{"formula": "Hf3Fe2In3", "sg": "P-62m", "xc": "r²SCAN", "mean Hf Bader volume [Å3]": 15.6, "mean Fe Bader volume [Å3]": 17.8, "mean In Bader volume [Å3]": 23.1}
{"formula": "Ca₃SiAs₄", "sg": "#62", "xc": "r²SCAN", "mean Ca Bader volume [Å3]": 15.0, "mean Si Bader volume [Å3]": 13.0, "mean As Bader volume [Å3]": 33.9}
{"formula": "NaMgMn₂O₄", "sg": "#2", "xc": "r2SCAN+U", "mean Na Bader volume [Å3]": 6.9, "mean Mg Bader volume [Å3]": 4.7, "mean Mn Bader volume [Å3]": 9.0, "mean O Bader volume [Å3]": 13.3}
{"formula": "TiV₂Ga", "sg": "#40", "xc": "r²SCAN", "mean Ti Bader volume [Å3]": 11.7, "mean V Bader volume [Å3]": 13.9, "mean Ga Bader volume [Å3]": 19.6}
{"formula": "Mg₂PtGa₃", "sg": "#194", "xc": "r²SCAN", "mean Mg Bader volume [Å3]": 6.4, "mean Pt Bader volume [Å3]": 29.1, "mean Ga Bader volume [Å3]": 19.3}
{"formula": "Ca2Pd3Bi2", "sg": "C2/m", "xc": "r²SCAN", "mean Ca Bader volume [Å3]": 14.5, "mean Pd Bader volume [Å3]": 23.5, "mean Bi Bader volume [Å3]": 30.9}
{"formula": "La₃Ga₂Al₉", "sg": "#71", "xc": "r²SCAN", "mean La Bader volume [Å3]": 23.1, "mean Ga Bader volume [Å3]": 23.6, "mean Al Bader volume [Å3]": 19.7}
{"formula": "PbWO₄I", "sg": "#12", "xc": "r2SCAN+rVV10", "mean Pb Bader volume [Å3]": 22.3, "mean W Bader volume [Å3]": 11.7, "mean O Bader volume [Å3]": 17.6, "mean I Bader volume [Å3]": 42.9}
{"formula": "NpSe₂BrCl", "sg": "#2", "xc": "r2SCAN+rVV10", "mean Np Bader volume [Å3]": 19.3, "mean Se Bader volume [Å3]": 31.3, "mean Br Bader volume [Å3]": 36.3, "mean Cl Bader volume [Å3]": 30.0}
{"formula": "TlPdUSe₃", "sg": "#63", "xc": "r2SCAN+rVV10", "mean Tl Bader volume [Å3]": 28.4, "mean Pd Bader volume [Å3]": 19.2, "mean U Bader volume [Å3]": 19.6, "mean Se Bader volume [Å3]": 27.8}
{"formula": "SrSn(AsO₄)₂", "sg": "#12", "xc": "r²SCAN", "mean Sr Bader volume [Å3]": 18.1, "mean Sn Bader volume [Å3]": 9.6, "mean As Bader volume [Å3]": 7.8, "mean O Bader volume [Å3]": 15.8}
{"formula": "MnRhCuZn", "sg": "#119", "xc": "r²SCAN", "mean Mn Bader volume [Å3]": 10.9, "mean Rh Bader volume [Å3]": 17.6, "mean Cu Bader volume [Å3]": 12.4, "mean Zn Bader volume [Å3]": 11.8}
{"formula": "CsPaTeO₆", "sg": "#74", "xc": "r²SCAN", "mean Cs Bader volume [Å3]": 39.8, "mean Pa Bader volume [Å3]": 15.7, "mean Te Bader volume [Å3]": 8.4, "mean O Bader volume [Å3]": 16.0}
{"formula": "FeCuSb2", "sg": "P-3m1", "xc": "r²SCAN", "mean Fe Bader volume [Å3]": 12.9, "mean Cu Bader volume [Å3]": 14.0, "mean Sb Bader volume [Å3]": 25.2}
{"formula": "Tl₂ZnSnS₄", "sg": "#121", "xc": "r2SCAN+rVV10", "mean Tl Bader volume [Å3]": 26.1, "mean Zn Bader volume [Å3]": 13.3, "mean Sn Bader volume [Å3]": 17.5, "mean S Bader volume [Å3]": 27.8}
{"formula": "Cr2Se3", "sg": "R-3c", "xc": "r²SCAN", "mean Cr Bader volume [Å3]": 10.8, "mean Se Bader volume [Å3]": 26.2}